| compound | case | method | result |
|---|---|---|---|
| polar o-HfO2 with 75% of the cations replaced by Zr | stress-free, one quasi-random Zr24Hf8O64 cell | r2SCAN+rVV10 | mean atomic charge of Zr from Bader analysis 2.69 e; mean atomic charge of Hf from Bader analysis 2.73 e; mean atomic charge of O from Bader analysis -1.35 e |
| tetragonal polymorph of ZrO2 (P42/nmc) | clamped to the polar phase's (101) plane at -2% biaxial strain, in its own lowest orientation | r2SCAN+rVV10 | mean atomic charge of Zr from Bader analysis 2.69 e; mean atomic charge of O from Bader analysis -1.35 e |